When ThRh3 (space group Pm-3m) is calculated with PBEsol, the K0 is 195 GPa.